{"formula": "monoclinic TaNi2S3", "sg": "P21/m, No. 11", "case": "free-standing 2D crystal, 1 layer", "xc": "DFT-LDA", "average DOS within approximately ±0.2 eV of the Fermi level [states/eV per atom]": 0.764}
{"formula": "Ta5W4Pd", "sg": "P4/mmm", "case": "(110) surface, 9.1 Å film", "xc": "r2SCAN meta-GGA", "average DOS within approximately ±0.2 eV of the Fermi level [states/eV per atom]": 0.704}